{"formula": "gas-phase reaction SnMe(OMe)3 → SnMe(OMe)2 + OMe", "xc": "PBE0-D3(BJ)", "Sn-O bond length to the leaving ligand in the reactant [angstrom]": 1.961, "total Mayer-Wiberg bond order to the leaving ligand": 0.70, "compliance-based force constant of the bond that breaks [N/m]": 315, "Bader fragment charge of the leaving ligand before dissociation [e]": -0.65, "unrelaxed electronic dissociation energy [kJ mol⁻¹]": 334}
{"formula": "the gas-phase reaction SnMe3(OH) → SnMe3 + OH", "xc": "PBE0-D3(BJ)", "Sn-O bond length to the leaving ligand in the reactant [angstrom]": 1.987, "total Mayer-Wiberg bond order to the leaving ligand": 0.72, "compliance-based force constant of the bond that breaks [N/m]": 298, "Bader fragment charge of the leaving ligand before dissociation [e]": -0.67, "unrelaxed electronic dissociation energy [kJ mol⁻¹]": 404}